First-principles data

We ran r²SCAN on monoclinic Al5O6(AsO4) [P2/m] and found that its formation energy per atom is -2.83 eV/atom. When cubic ScNiAs [F-43m] is calculated with HSE06, the calculated minimum direct band gap is 1.63 eV, the density ρ is 6.12 g/cc and the energy relative to competing phases is 12 meV/atom. We ran r²SCAN on trigonal LiHgAl3Si3O12 [P-3] and found that its net magnetization is 0.00 μ_B/atom. We ran the study of adsorption in HSE06+D4 (starting from r²SCAN's structures) on the (10-14) surface of ScVC2 [R-3m] and found that its adsorption energy of oxygen from HSE06 with the D4 dispersion correction is -0.70 eV. When tetragonal Rb2Cu2HfSe4 [P4_2/mcm] is calculated with r²SCAN, the shear modulus is 17 GPa and the modulus of elasticity is 44 GPa. We ran r²SCAN on orthorhombic CeZr5N8 [Pmn2_1] and found that its shear modulus is 85 GPa and its modulus of elasticity is 223 GPa. When tetragonal LaRuIrSi2 [I-4m2] is calculated with PBEsol, the mean atomic volume is 17.3 Å³/atom. When rhombohedral Ba3Cu4 [R-3m] is calculated with rev-vdW-DF2, the density ρ is 5.28 g/cc, the energy relative to competing phases is -1 meV/atom and the density of states at the Fermi level is 0.56 per eV per atom.